First-principles data

## Ag2HPS4 in P1
sX-LDA results
computed smallest direct gap: 2.622 eV

## RbCu3SSe in P3m1, on the lattice of CsCu3SSe
DFT-r2SCAN results
computed smallest direct gap: 1.783 eV